InGaZnO4 in the amorphous phase, H atom (neighbours Zn at 1.66 Å (which has 3 O), Zn at 1.75 Å (3 O); nearest O at 2.69 and 2.70 Å) at an O vacancy holding one H (charge -1; as H on metal; the missing O was bonded to 1 In and 3 Zn; nearest metals Zn at 1.7 Å, Zn at 1.9 Å, Zn at 2.6 Å, In at 3.1 Å and Ga at 3.3 Å) by DFT-r2SCAN (remark: such values missed their lab check, which had only other elements; a learned potential made the glass; metals trap two of the electrons, and in HSE06 such forms are almost never as stable as charge +1) => NQCC C_Q for ²H 0.054 MHz, η_Q 0.45
amorphous SiO2 of ordinary density, built by bond switching, reaction Si-O + NH3 → Si-NH2 + H-O of one molecule with one Si-O bond, at one 1.64 Å bond picked for a low product, with the attacked Si bonded to 4 O, and the leaving O to 2 Si at an angle of 143° to the bond, in the product by r2SCAN+rVV10 (remark: the glass is a bond-switching model) => d(Si–O) between the attacked and leaving atoms 3.35 Å, d(Si–N) between the attacked atom and the N from the molecule 1.72 Å, N–H distance (N from the molecule, H the transferred atom) 1.77 Å, leaving O–transferred H separation 0.99 Å